First-principles data

Ni2PdF6 (space group #136) by HSE06 => average altermagnetic spin splitting (HSE06) 0.031 eV
Sc4MnRuIn2 (space group #123) by r2SCAN => max. atomic moment 4.29 μB, μ_0M_s 0.00 T, absolute DOS spin polarization at E_F 0.00 %, energy change from FM to the most stable non-FM ordering -57 meV per magnetic atom
Sr4CoFeN4 (space group Amm2) by r2SCAN => max. atomic moment 2.42 μB, μ_0M_s 0.00 T
Zr2AuIn2 (space group #115) by r2SCAN => net magnetization 0.00 Bohr magnetons per atom
CdMn2WO6 (space group R3) by r2SCAN+U+rVV10 => V/N 11.7 Å^3/atom
BaHfSnTe5 (space group Pc) by r2SCAN => calculated lowest direct bandgap 0.46 eV
CsK2LiGe3Si (space group Pnma) by HSE06 => calculated lowest direct bandgap 1.98 eV, bandgap calculated with spin–orbit coupling (SOC) 1.91 eV
Yb2MoN4 (space group I4/mmm) by r2SCAN => enthalpy of formation -0.89 eV per atom
HfZr3O (space group P1) by a learned potential, at 300 K with vibrations, on a structure that the potential relaxed and DFT didn't => vibrationally corrected equilibrium volume at 300 K (machine learning interatomic potential) 18.81 Å^3/atom
AlO(NO3) (space group #169), (10-10) surface by r2SCAN => surface energy γ 0.45 J/m^2
Fe8Al (space group R-3), (5-4-13) surface by r2SCAN => surface energy γ 2.57 J/m^2
MnPo2 (space group #164) by r2SCAN+rVV10 => enthalpy of formation -0.23 eV per atom
ZrMnB4 (space group #55) by r2SCAN => max. atomic moment 1.83 μB, μ_0M_s 0.00 T, absolute DOS spin polarization at E_F 0.00 %, energy change from FM to the most stable non-FM ordering -8 meV per magnetic atom
Si3O4 (space group #21) by r2SCAN => density 2.62 g/cm3, E_hull (compound itself excluded from the hull) 214 meV/atom, crystal binding energy relative to isolated atoms 6.00 eV per atom
chalcopyrite MgGeP2 by HSE06 => V/N 22.0 Å^3/atom
Ba2Sr5Ta4V2O21 (space group R32) by r2SCAN (remark: the magnetic order is undecided) => net magnetization 0.06 Bohr magnetons per atom
Fe2MoO6 (space group #2) by r2SCAN+U => shear modulus μ 28 GPa, elastic modulus 71 GPa
BiMoSbSe5 (space group P1) by r2SCAN+rVV10 => V/N 27.2 Å^3/atom
ZnSb2 (space group #33), nonmagnetic calculation by r2SCAN+rVV10 => V/N 30.6 Å^3/atom
NiAs2O6 (space group #136) by r2SCAN+U => density 5.99 g/cm3, E_hull (compound itself excluded from the hull) 79 meV/atom
Cs2TlGeTe4 (space group #5), (001) surface by r2SCAN => surface energy γ 0.15 J/m^2
VWFe6 (space group Amm2) by OFR2 => density 10.44 g/cm3, density of states at the Fermi level 0.94 per eV per atom
La4Mn3AlSi4B12 (space group #21) by r2SCAN => shear modulus μ 97 GPa, elastic modulus 231 GPa
FeScSb2O6 (space group #1) by r2SCAN+U+rVV10 => enthalpy of formation -2.09 eV per atom
Ni3AlSn (space group #14) by r2SCAN => net magnetization 0.00 Bohr magnetons per atom
NiAl3SiN5 (space group Pmna) by r2SCAN => net magnetization 0.00 Bohr magnetons per atom
Cu3AlTe4 (space group I-42m), (101) surface by r2SCAN+rVV10 => WF 5.18 eV
Sc2WNiOs4B2 (space group #127) by r2SCAN => density 14.05 g/cm3, E_hull (compound itself excluded from the hull) -36 meV/atom, crystal binding energy relative to isolated atoms 7.08 eV per atom, density of states at the Fermi level 0.28 per eV per atom
KCuMoO4(OH) (space group Pnma) by r2SCAN => shear modulus μ 21 GPa, elastic modulus 54 GPa
CuCo2O4 (space group I41/amd), transition: Néel by HSE06 fit to orders => Curie-Weiss temperature from HSE06 energy mapping -17 K
K2Ti5Se8 (space group #6) by r2SCAN => net magnetization 0.08 Bohr magnetons per atom
TiW2Ni (space group #11) by r2SCAN => V/N 14.6 Å^3/atom